Simulation summary

reaction SiClOC(CH3)(CHC(CH3)(O))* → acac* + SiCl* on Sc/Si-terminated ScSi(010) (axes c < a < b), acac: acetylacetonate by harmonic transition-state theory on RPBE//rev-vdW-DF2 (remark: the program warned about an electronic state; the path may rise further; only an estimate, as no saddle converged; further bonds break past the saddle) => log₁₀ of the forward rate constant kf (s⁻¹) at 200 °C 12.4, log₁₀ of the forward rate constant kf (s⁻¹) at 300 °C 12.4, log₁₀ of the forward rate constant kf (s⁻¹) at 400 °C 12.4
amorphous InGaZnO4 of low density (5.53 g/cm³), In atom (bonded to 5 O; 3.86 Å from the defect) at interstitial H (charge -1; as H on metal; nearest metals In at 1.8 Å, In at 2.0 Å, In at 3.3 Å, Zn at 3.4 Å and Ga at 3.4 Å) by r²SCAN (remark: such values missed their lab check, which had only other elements; a learned potential made the glass; usually not the lowest form at this charge) => C_Q(¹¹⁵In) -129 MHz, quadrupole asymmetry parameter η 0.45
pristine TiN(100), reaction MeSO3H → O3SMe* + H* (by O-H scission, with the H going to the surface's N; MeSO3H = methanesulfonic acid), cell footprint 1.16 nm² by rev-vdW-DF2//r2SCAN+rVV10 (remark: not checked against measurements; its electronic state is in doubt) => ΔE, separated reactants → adsorbed products -2.11 eV
substrate-free HfO2 film with a thickness of 6 cation layers, cut parallel to the (100) plane of the polar Pca21 crystal, polar axis along c, 1×2 supercell, clean surfaces, 2 Gd substituting for Hf in the outermost cation layer, 1 O vacancy, both per 51 Å² supercell by r2SCAN+rVV10 (remark: not checked against measurements; the doped film is only metastable) => solution energy relative to bixbyite Gd2O3 and monoclinic HfO2 -0.018 eV per Gd, vacuum-level step change ΔΔE_vac (doped minus undoped, dopant side minus opposite side) -1.00 eV
4H-silicon carbide (P63mc), Pd(C), 4H polytype, C(h) site, q = +2, no phonon-carrier scattering, defect concentration 1×10²⁰ cm⁻³, directionally averaged by r2SCAN + T-matrix and Boltzmann transport (remark: this method missed its lab check on dopants that give free carriers; the defect's scattering is probably a little low) => LTC at 300 K with the defect modelled solely by changes in interatomic force constants 200 W m⁻¹ K⁻¹
decomposition of adsorbed CHC to adsorbed CH and adsorbed atomic carbon on Si-terminated NbSi2(10-12) by harmonic transition-state theory on r2SCAN+rVV10//rev-vdW-DF2 (remark: the same calculation in rev-vdW-DF2 missed its lab check on barriers) => log₁₀ of the forward rate constant kf (s⁻¹) at 200 °C 0.1, log₁₀ of the forward rate constant kf (s⁻¹) at 300 °C 2.4, log₁₀ of the forward rate constant kf (s⁻¹) at 400 °C 4.1, log10 kb (s⁻¹ per site, unit coverages) at 300 °C 5.5
amorphous SiO2 film surface with an areal OH density of 4.1/nm², reaction Ru(tmm)(CO)3 → Ru(tmm)(CO)2* + CO (Ru(tmm)(CO)3 = tricarbonyl(trimethylenemethane)ruthenium) at a full inhibitor layer of tris(dimethylamino)(methyl)silane (bound by SiMe(NMe2)3 + H* → SiC5H15N2* + C2H7N; 1.4 per nm²), less one molecule per cell,, 1.45 nm² surface unit cell, gas-phase pressure of 10 Pa by transition-state theory on r2SCAN+rVV10 (remark: not checked against measurements; an unconfirmed saddle; one patch of a glass that a learned potential made; the slab has a lower form; with estimated vibrations) => log₁₀ of the net reaction rate per surface site (s⁻¹) at 150 °C, side reactions ignored -15.2, log₁₀ of the net reaction rate per surface site (s⁻¹) at 250 °C, side reactions ignored -12.6, log₁₀ of the net reaction rate per surface site (s⁻¹) at 350 °C, side reactions ignored -10.8
aqueous-phase silicon–nitrogen bond scission by HF with H3O⁺ participation in silicon oxynitride modeled as the Si(OSiH3)2(NH2)-NHSiH3 cluster, 1 M pre-complexed etchant, +3 explicit H2O, associative route by ωB97M-V/C-PCM//B3LYP-D4 (remark: this method missed its lab check) => Gibbs free energy of the third intermediate (adduct) relative to the separated reactants at 25 °C -81.7 kJ mol⁻¹, ΔG_TS4 relative to the sum of the isolated reactants (Si-N scission, T = 25 °C) -48.4 kJ mol⁻¹, relative free energy of the product complex (PC) at 25 °C, with the sum of the isolated reactants set to zero -112.6 kJ mol⁻¹